Computed values

Compound	Space group	System	Theory	Remark	Electron effective mass [m0]	observed
spinel MgGa2O4	Fd-3m	-	DFT-PBEsol	-	0.28	-
orthorhombic Sn9Ge3O16	C222	-	WC	-	0.26	-
trigonal InGaN2	P3m1	(11-20) biaxial strain, ε = -3%	AM05	-	0.07	-
orthorhombic Zn3SSe2	Cmc2_1	(100)-plane biaxial strain: -4.5%, cell clamped out of plane	DFT-r2SCAN	-	0.16	-
KH2PO3Te	Cm	-	SCAN	-	0.66	-
Ruddlesden–Popper Li2SrTa2O7	I4/mmm	lattice fixed to that of Li2CaTa2O7	DFT-r2SCAN	-	0.44	-
monoclinic HfZr3O8	Pm	(001)-plane biaxial strain: +2.4%, cell clamped out of plane	DFT-PBEsol	doubtful	1.54	-
monoclinic Mg2ScGa3O8	Cm	(001) biaxial strain, ε = +0.75%	DFT (LDA)	-	0.29	-
SnGeSi2O8	Pmmm	+2.4% uniaxial strain along [010], other dimensions held	DFT (LDA)	-	0.28	-
matlockite-type CaFI	P4/nmm	-	DFT-PBE	-	0.67	-
trigonal Al3P2As	P3m1	-	DFT-PBE	-	0.32	-
orthorhombic Pb3ZrTi2O9	Cmmm	-	DFT-PBEsol	-	0.68	-
hexagonal GaN	P-6m2	-	rev-vdW-DF2	-	0.17	GaN (phase not stated): electron mass = 0.2 m_e (weighted average over directions)
monoclinic Sn4S2TeSe	Pm	(001) biaxial strain, ε = +2.4%	optB88-vdW	-	0.31	-
hexagonal ZnTe	P6_3mc	-	DFT-PBEsol	-	0.09	ZnTe (F-43m): electron mass = 0.124 m_e (conduction band edge)
As2Te3	-	isolated sheet	DFT-PBEsol	-	1.23	-